Simulation summary

## orthorhombic RbNa2AgSO (space group #31)
SevenNet-l3i5 (machine-learned potential) results
remark: doubtful: the cell and its end members may not have kept one structure
RbNa2AgO2–RbNa2AgS2 mixing energy (Pnnm endmembers as reference): 33.57 meV atom⁻¹